When a 2D slab of Sb$_2$Te$_3$ (in-plane ε$_{xx}$ = ε$_{yy}$ = +3%) is calculated with PBE, the energy relative to the unstrained cell is 11.82 meV/atom and the mean in-plane stress, positive in tension is 1.991 N/m.

We ran PBE on LaLuO$_3$ in No. 156 and found that its lowest optical phonon at the zone centre (negative if imaginary) is 93.94 cm⁻¹, its mean electronic relative permittivity is 4.499, its long-wavelength refractive index (mean over directions) is 2.121 and its birefringence (extraordinary less ordinary index) is -0.043.